trigonal Al2 La1 Lu1 O6 (space group P$\bar{3}$m1, No. 164); MACE-MPA-0 (machine-learned potential) (remark: without LO-TO splitting); highest-frequency Γ mode without LO–TO splitting: 831 cm^-1